Cd on InGaAs2(110) / r2SCAN with HSE06 band edges (remark: this method failed a lab check: a barrier's change between two contacts on one III–V crystal; this method failed a lab check: a barrier's change between two nitrides or other such compounds on Si or Ge) / barrier height Φ_Bn 0.114 eV / barrier height Φ_Bp 0.405 eV
tetragonal TiAl3(001) on cubic K2PtCl6(110) / r2SCAN+rVV10 / shortest nearest-neighbour distance across the interface 2.37 angstrom / dipole-induced potential shift at the interface -1.08 eV
β-In0.25Al0.75GaO3/β-AlGa0.5In0.5O3 heterojunction (substrate: β-AlGa0.5In0.5O3(−201)) / a dielectric-dependent hybrid with spin–orbit coupling / conduction band offset E_c(β-AlGa0.5In0.5O3) − E_c(β-In0.25Al0.75GaO3) -0.130 eV / calculated bandgap of β-In0.25Al0.75GaO3 5.38 eV / calculated bandgap of β-AlGa0.5In0.5O3 5.14 eV
cubic VH2(111) on fcc Rh(111) / r2SCAN+rVV10 / ideal work of separation 3.72 J/m^2 / shortest nearest-neighbour distance across the interface 1.74 angstrom / contact potential -0.769 eV
anti-Ruddlesden-Popper Ca4P2O(001) on cubic YNiBi(100) / r2SCAN+rVV10 / ideal work of separation 1.73 J/m^2 / shortest nearest-neighbour distance across the interface 2.53 angstrom / dipole-induced potential shift at the interface -1.62 eV
anti-ThCr2Si2-type Gd2BiO2(101) on trigonal SrZn2P2(0001) / r2SCAN+rVV10 (remark: this method failed a lab check: work of separation) / ideal work of separation 1.17 J/m^2
scheelite-type CaZnF4(001) covered by chalcopyrite CaGeN2(110) / r2SCAN+rVV10 with HSE06 band edges / valence band offset E_v(CaGeN2) − E_v(CaZnF4) 4.17 eV / conduction band offset E_c(CaGeN2) − E_c(CaZnF4) 0.359 eV
Hg0.125Mg0.875Se0.25Te0.75/Cd0.875Hg0.125Te heterojunction (substrate: MgTe(110)) / HSE06 with spin–orbit coupling / conduction band offset E_c(Cd0.875Hg0.125Te) − E_c(Hg0.125Mg0.875Se0.25Te0.75) -0.330 eV / valence band offset E_v(Hg0.125Mg0.875Se0.25Te0.75) − E_v(Cd0.875Hg0.125Te) -0.614 eV / calculated bandgap of Hg0.125Mg0.875Se0.25Te0.75 1.95 eV / calculated bandgap of Cd0.875Hg0.125Te 1.01 eV
fcc Ag(111) on monoclinic LaNbO4(110), coincidence cell 3 / r2SCAN+rVV10 / shortest nearest-neighbour distance across the interface 2.37 angstrom / dipole-induced potential shift at the interface 1.35 eV
Fm-3m La(111) on Fd-3m LaMg2(111) / r2SCAN+rVV10 / ideal work of separation 1.89 J/m^2 / shortest nearest-neighbour distance across the interface 3.46 angstrom / contact potential -0.505 eV
fcc Pt(100) on cubic Laves phase PrPt2(100), coincidence cell 2 / r2SCAN+rVV10 / ideal work of separation 4.14 J/m^2 / shortest nearest-neighbour distance across the interface 2.77 angstrom / contact potential 1.62 eV
orthorhombic MgB7(011) contacted by orthorhombic W2C(010) / r2SCAN+rVV10 with HSE06 band edges (remark: this method failed a lab check: a barrier's change between two metals on one substrate) / barrier height Φ_Bn 0.882 eV / barrier height Φ_Bp 1.27 eV
hexagonal Hf5ZnSn3 (space group #193) / DFT (r2SCAN) / calculated density 11.81 g/cm3 / decomposition energy (negative if stable) -28 meV/atom / cohesive energy (E_coh) 5.24 eV/atom / DOS at the Fermi level 0.63 per eV per atom
trigonal GeO2(10-10) covered by orthorhombic Gd3GaO6(110) / r2SCAN+rVV10 with HSE06 band edges (remark: 4f levels left out) / valence band offset E_v(Gd3GaO6) − E_v(GeO2) 1.79 eV / conduction band offset E_c(Gd3GaO6) − E_c(GeO2) 1.68 eV
R32 Ni3Se2(01-12) on Fm-3m MnO(100) / r2SCAN+rVV10 / shortest nearest-neighbour distance across the interface 2.70 angstrom / dipole-induced potential shift at the interface 1.20 eV
Si/Si0.625Ge0.34375Sn0.03125 heterojunction (substrate: Si(001)) / HSE06 with spin–orbit coupling / conduction band offset E_c(Si0.625Ge0.34375Sn0.03125) − E_c(Si) 0.101 eV / valence band offset E_v(Si) − E_v(Si0.625Ge0.34375Sn0.03125) -0.471 eV / calculated bandgap of Si 1.12 eV / calculated bandgap of Si0.625Ge0.34375Sn0.03125 0.753 eV
I41/amd BaCu2O2(001) on F-43m TiPtGe(100) / r2SCAN+rVV10 with HSE06 band edges / valence band offset E_v(BaCu2O2) − E_v(TiPtGe) -2.10 eV / conduction band offset E_c(BaCu2O2) − E_c(TiPtGe) -1.02 eV
half-Heusler NbFeSb(100) contacted by tetragonal TaMoN(001) / r2SCAN+rVV10 with HSE06 band edges (remark: this method failed a lab check: a barrier's change between two metals on one substrate) / barrier height Φ_Bn 0.537 eV / barrier height Φ_Bp 0.719 eV
MoSi2N4 on arsenene / r2SCAN+rVV10 with HSE06 band edges (remark: this method failed a lab check: barrier for holes) / valence band offset E_v(arsenene) − E_v(MoSi2N4) 0.346 eV
Cmcm FeAl6(100) on Pm-3m Na3OCl(110) / r2SCAN+rVV10 (remark: this method failed a lab check: work of separation) / ideal work of separation 1.57 J/m^2
cubic LiCl(100) covered by monoclinic ScTaO4(110) / r2SCAN+rVV10 with HSE06 band edges / valence band offset E_v(ScTaO4) − E_v(LiCl) -0.869 eV / conduction band offset E_c(ScTaO4) − E_c(LiCl) -2.97 eV
BaMo gate electrode on a-Al2O3 / DFT (r2SCAN) (remark: a learned potential made the glass) / metal work function after separation from the dielectric 2.27 eV / work of separation W_sep without relaxation 2.05 J/m^2
Mg3W gate electrode on a-SiO2 / DFT (r2SCAN) (remark: a learned potential made the glass) / EWF 3.40 eV / metal work function after separation from the dielectric 3.35 eV
P4/nmm LaOBr(001) on C2/m Ga2O3(100) / r2SCAN+rVV10 with HSE06 band edges / valence band offset E_v(LaOBr) − E_v(Ga2O3) 0.0538 eV / conduction band offset E_c(LaOBr) − E_c(Ga2O3) 0.911 eV
TaN(10-10) [P-6m2] on trigonal CaMg2Bi2(0001), coincidence cell 2 / r2SCAN+rVV10 / shortest nearest-neighbour distance across the interface 2.15 angstrom / dipole-induced potential shift at the interface 1.48 eV
interface between Ir(111) and β-gallia-type Ga2O3(100) / r2SCAN+rVV10 (remark: this method failed a lab check: a work of adhesion's change between two substrates) / ideal work of separation 0.930 J/m^2 / work of adhesion (lesser of the work of separation and twice the metal surface energy) 0.926 J/m^2 / contact angle 133 °
hexagonal C(0001) on monoclinic Nb2O5(001) / r2SCAN+rVV10 / shortest nearest-neighbour distance across the interface 2.85 angstrom / dipole-induced potential shift at the interface -0.939 eV
interface between Ag(111) and Y2Si2O7(110) / r2SCAN+rVV10 (remark: this method failed a lab check: a work of adhesion's change between two substrates) / ideal work of separation 0.700 J/m^2 / work of adhesion (lesser of the work of separation and twice the metal surface energy) 0.696 J/m^2 / contact angle 116 °
2D heterostructure HfS2/ZrSe2 / r2SCAN+rVV10 / E_b 13.7 meV/Å^2 / separation between the two sheets 3.36 angstrom / interface dipole (ID) -0.00119 eV
R-3m RbErO2(0001) on R-3m NaTmS2(10-14), fit 3 / r2SCAN+rVV10 / ideal work of separation 0.167 J/m^2 / shortest nearest-neighbour distance across the interface 3.75 angstrom / dipole-induced potential shift at the interface -1.30 eV
cubic HfB12(100) on monoclinic TaON(100) / r2SCAN+rVV10 (remark: this method failed a lab check: work of separation) / ideal work of separation 2.35 J/m^2
tetragonal Cu2CdSiTe4(103) contacted by trigonal Ta2C(01-11) / r2SCAN+rVV10 with HSE06 band edges (remark: this method failed a lab check: a barrier's change between two metals on one substrate) / barrier height Φ_Bn 0.436 eV / barrier height Φ_Bp 0.704 eV